DFT results

formula	case	theory	remark	ground-state Bader charge of C [e]	final-state Bader charge of C, including the core-hole charge [e]	change in adsorbate Bader electron population from the ground state to the core-hole state (overestimates electron transfer)	full span of initial-state C 1s XPS shifts within the set of like atoms (highest − lowest) [eV]
OH-terminated α-cristobalite SiO₂(101) bearing 4.9 single Si–OH groups per square nanometer	C atom (in C9H17HfN2O3; bonded to 3 H and N; one of 4 alike) of the adsorbed product of the step O-Hf(C5H5)(NMe2)2* + O3 → O-Hf(NMe2)2(C5H5O3)* (earlier: HfCp(NMe2)3 binds at O-H and loses NMe2 as HNMe2), areal coverage of 0.61 per square nanometer	r2SCAN on r2SCAN+rVV10 geometries	the product may have lower forms	0.44	-0.75	0.08	0.34